Computed values

crystal	space group	system	functional	long-wave refractive index by independent particles with spin-orbit coupling	long-wave birefringence by independent particles with spin-orbit coupling
HgCd2Se2S	Imm2	gap: HSE06, wavelength: 589, thickness: 500	r²SCAN with spin-orbit coupling, by independent particles and with the shift to HSE06's gap, at long wavelengths	2.64	0.005